Formula  Symmetry  Case  Method  Remark  Result
Cr  Pm-3n  Cu substituting for Cr (12-fold site), 1 in 32  DFT (r2SCAN)  -  substitution energy E_sub 0.76 eV
triclinic ordered GaTe0.5S2.5  P1  -  DFT (PBEsol)  -  computed Eg 1.33 eV
hexagonal Ru4Rh3Ni (11-20) surface  P-6m2  slab thickness = 5.4 Å  DFT (PBEsol)  -  net magnetic moment μ 0.10 μB per atom
Sc8C4N  R-3m  Si substituting for C (site 2 of 2), 6.25% Si  DFT (LDA)  doubtful: the average over energy may be far from the value at the Fermi level itself, and can even change the other way  density of states N(E) averaged over approximately EF ± 0.4 eV 0.650 states/eV per atom
trigonal YSiTe3  P-31m  atomically thin sheet, 2-layer-thick film  HISS  -  computed lowest direct band-gap energy E_dir 2.041 eV; hole effective mass (harmonic mean over directions) 0.253 m_0
CaCu4P2  P2/m  -  DFT (r2SCAN)  -  a 3.882 Å; lattice constant b 3.880 Å; lattice constant c 6.931 Å; density 5.912 g/cm^3; average nearest-neighbor distance 2.416 Å; avg. distance from Ca to its 20 NNs 3.226 Å
monoclinic ZrSeTe  Cm  -  rVV10  -  atomic volume 29.0 Å3/atom
rhombohedral CoNi2Sn4  R-3m  -  PBEsol+DMFT  -  maximum long-time d-shell magnetic moment in the paramagnetic phase 0.212 Bohr magnetons; max. instantaneous d moment 1.383 Bohr magnetons
In2Ga3AsSb4  Imm2  (100) surface, 6.6 Å film  hybrid DFT (HSE06)  -  computed Eg 0.48 eV
tetragonal Au4Cu4Ge  I4/mmm  Ga_Au, on 1 of 12 sublattice sites  r2SCAN+rVV10+SOC  doubtful: it includes the strain energy of another functional's geometry  substitution energy E_sub -0.32 eV
monoclinic LuPb2SbO6  C2/m  O_i×, 30-atom host supercell, chemical potentials taken from the elemental phases  DFT (r2SCAN)  doubtful: the cell's symmetry or starting geometry may have kept it from a lower structure  E_form 2.90 eV
scheelite-type ZrSiO4  -  Co_Si, on 1 of 4 sublattice sites  MS-PBEl  -  total magnetization of the cell 3 Bohr magnetons; highest spin moment of any atom 2.185 Bohr magnetons
Cd3SSeTe  Cc  (010) surface, 3.8 Å film  DFT (r2SCAN)  -  surface energy γ 0.26 J/m²
scheelite-type BaWO4  I41/a  neutral F interstitial, 24-atom cell  rev-vdW-DF2  -  total magnetization of the cell 1 Bohr magnetons; highest spin moment of any atom 0.487 Bohr magnetons
tetragonal Hf2O  P42/mnm  -  r2SCAN+D3(BJ)-ATM  -  atomic volume 15.3 Å3/atom
tetragonal Y6Sn3N2  I4/mmm  -  DFT (r2SCAN)  -  density of states N(E) averaged over approximately EF ± 0.4 eV 0.138 states/eV per atom
tetragonal Ti3RuPd4 (110) surface  P4/mmm  slab thickness = 4.5 Å  DFT (r2SCAN)  -  average nearest-neighbor distance 2.506 Å; film thickness (nucleus to nucleus) 2.197 Å; smallest interatomic separation 2.480 Å
tetragonal LaCu2GeSi  I4mm  In_Si, on 1 of 5 sublattice sites  DFT (PBEsol)  -  density of states N(E) averaged over approximately EF ± 0.4 eV 0.318 states/eV per atom
Nb2Pd9Sb  P4/mmm  neutral Sb-on-Pd antisite (site 1 of 4), 24-atom cell  hybrid DFT (HSE06)  -  density of states N(E) averaged over approximately EF ± 0.4 eV 0.453 states/eV per atom
trigonal Mo2Al  P-3m1  Vac_Al×, calculated in a cell of 27 atoms  DFT (r2SCAN)  -  average outward breathing displacement of the defect's nearest neighbours -0.024 Å; largest atomic shift in the host crystal 0.124 Å
tetragonal TiRh4Al3  P4/mmm  Vac_Al× (site 2 of 3), 32-atom host supercell, chemical potentials taken from the elemental phases  DFT (r2SCAN)  -  E_form 2.37 eV
GeGa2O4  Ama2  Al substituting for Ga, 1 in 12  SOGGA  doubtful: it includes the strain energy of another functional's geometry  substitution energy E_sub -2.61 eV
Rb2PbTe2  Ibam  neutral Rb vacancy, 30-atom cell  DFT (r2SCAN)  -  total magnetization of the cell 1 Bohr magnetons; highest spin moment of any atom 0.136 Bohr magnetons
monoclinic Zr2Sn3S5Se5  Cm  atomically thin sheet, 1 monolayer  HSE06+D3(BJ)  -  computed Eg 0.90 eV
monoclinic Au3Ag6In2 (100) surface  C2/m  slab thickness = 8.7 Å  HSE12s  doubtful  density of states N(E) averaged over approximately EF ± 0.2 eV 0.220 states/eV per atom
orthorhombic K2As3  Fmmm  Vac_K× (8-fold site), supercell of 30 atoms, under potassium-rich conditions  hybrid DFT (HSE06)  doubtful: it includes the strain energy of another functional's geometry  E_form 1.89 eV
tetragonal CaTeO4  I41/a  -  DFT (r2SCAN)  -  a 5.269 Å; lattice constant c 11.41 Å
In2Sb4S8ClF  Cm  -  PBE0  -  computed Eg 2.74 eV
tetragonal Cd2Hg5Te7  I-4m2  Tl_Hg (site 1 of 3), on 1 of 10 sublattice sites  DFT (r2SCAN)  doubtful  substitution energy E_sub 0.34 eV
hexagonal CaMgAl (10-10) surface  P-62m  slab thickness = 13.5 Å  DFT (r2SCAN)  -  workfunction 3.09 eV
monoclinic Ta2WO6  C2/m  -  PET-OMat-S (machine-learned potential)  doubtful  atomic volume 12.3 Å3/atom
MgCu2O3  Pmmn  Bi substituting for Cu, 12.5% Bi  DFT (r2SCAN)  -  a 4.033 Å; lattice constant b 9.811 Å; lattice constant c 3.256 Å; average distance from the dopant site to its 4 nearest neighbors 2.325 Å; volumetric strain based on volume per atom 7.154 %